Computed values

Si vacancy near the pseudomorphic Si<sub>0.75</sub>Ge<sub>0.25</sub>/Si(001) interface, 2.0 Å deep on the Si side of interface 1, 4 Si bonds at the site | HSE06 (remark: one site in one model; a nearby site is lower; a lower state of another sort isn't counted; this method missed its lab check) | effective correlation energy U (charge +1) 0.12 eV | effective correlation energy U (charge 0) 0.57 eV | effective correlation energy U (charge -1) 0.16 eV